Compound	Symmetry	Theory	Result
Ca₂Ge₄NiZn₃	P4̄m2, No. 115	r2SCAN meta-GGA	L* 75; a* (CIELAB colour) 3; colour coordinate b* -4; metric chroma C*_ab 5
NiTi₃Zn₂	P4/mmm, No. 123	r2SCAN meta-GGA	Ti 3d electron count per atom (filled states) 3.1; normalized first moment of the occupied Ti 3d projected density of states about E_F -1.76 eV; Ni 3d electron count per atom (filled states) 8.8; normalized first moment of the occupied Ni 3d projected density of states about E_F -2.55 eV; Zn 3d electron count per atom (filled states) 9.9; normalized first moment of the occupied Zn 3d projected density of states about E_F -7.44 eV
tricalcium tungstate	R3̄, No. 148	r2SCAN meta-GGA	electron DOS mass m_de 4.2 m_e; CB effective density of states at 300 K 2.2e+20 per cm³; energy separation to the next conduction band 0.13 eV; valence-band hole effective mass 5.3 m_e; density of states effective mass of holes 14 m_e; N_v at 300 K 1.4e+21 per cm³
InAlCr2O6	R3	r2SCAN+U	total magnetic moment per atom 0.60 μ_B/atom
C₅H₄INO	Pna2₁, No. 33	r2SCAN+rVV10	E_form -0.11 eV atom⁻¹
Mn₂Se₄Sn	Pnma, No. 62	r2SCAN+rVV10	slope of E_g versus pressure -59.4 meV/GPa; calculated hydrostatic deformation potential of the gap (dE_g/dlnV) 3.03 eV; calculated derivative of the smallest direct gap with respect to ln V 3.05 eV; volume dependence of the magnetic moment, ∂ln m/∂ln V 0.17; B 51.0 GPa
CuHLiO₅S	P2₁/m, No. 11	HSE06 hybrid DFT	calculated bandgap energy 4.10 eV
KZr2(AsO4)3	R-3c	r2SCAN meta-GGA	As 4p electron count per atom (filled states) 1.1; As 4p-band center vs. VBM (occupied states) -4.57 eV; O 2p electron count per atom (filled states) 5.0; O 2p-band center vs. VBM (occupied states) -2.14 eV